Relaxed structures from a DFT study of the gas-phase reaction MoCp2 + Si(OH)(OSiH3)3 → MoH(OSi(OSiH3)3)Cp2; second reactant: a molecular model of a lone silanol, surface modeled: silica

They can include metastable forms and fragments. Learned potentials proposed many of the starting structures.

The reactants' complex (10 C, 20 H, 1 Mo, 4 O and 4 Si atoms, triplet), relaxed in ωB97X-D3(BJ):
39
pbc="F F F"
Mo -1.07 0.328 1.72
C -1.316 2.054 0.245
H -1.701 1.967 -0.771
C -2.088 2.29 1.434
H -3.171 2.401 1.482
C -1.173 2.432 2.533
H -1.435 2.661 3.565
C 0.15 2.29 2.015
H 1.074 2.334 2.592
C 0.062 2.06 0.618
H 0.904 1.912 -0.057
C -2.659 -1.155 2.217
H -3.717 -0.896 2.237
C -1.753 -1.098 3.332
H -1.996 -0.781 4.345
C -0.492 -1.6 2.888
H 0.414 -1.676 3.49
C -0.607 -1.959 1.521
H 0.194 -2.35 0.894
C -1.941 -1.688 1.093
H -2.352 -1.916 0.11
O -0.459 -0.618 -1.693
H -0.835 -0.327 -0.843
Si 1.159 -0.567 -1.866
O 1.696 0.936 -2.193
Si 1.3 2.061 -3.326
H 0.633 1.412 -4.483
H 2.541 2.738 -3.772
H 0.381 3.06 -2.722
O 1.508 -1.539 -3.114
Si 0.66 -2.685 -3.937
H 1.609 -3.375 -4.844
H -0.419 -2.053 -4.737
H 0.068 -3.669 -2.995
O 1.917 -1.064 -0.524
Si 2.984 -0.581 0.622
H 4.354 -1 0.233
H 2.958 0.893 0.792
H 2.616 -1.234 1.901
